Computed values

## NaLiTaNbO6 in C2
MACE-MPA-0 (machine-learned potential) results
remark: doubtful: the cell and its end members may not have kept one structure
enthalpy of mixing ΔH_mix from the C2 end members Li2TaNbO6 and Na2TaNbO6: 1.243 meV/atom